At the PBEsol on HSE06 geometries level, interstitial aluminum in α-Al2O3 (charge -2, spin 1/2, about C3 symmetry, nucleus: Al with 6 O at 2.00 to 2.14 Å, 2.41 Å from the atom with the most spin) (remark: the state is in doubt; the isotropic part lacks core polarization) shows a ²⁷Al Fermi contact coupling A_iso of 79.0 MHz and a ²⁷Al anisotropic hyperfine constant b (A∥ = a + 2b) of 2.30 MHz.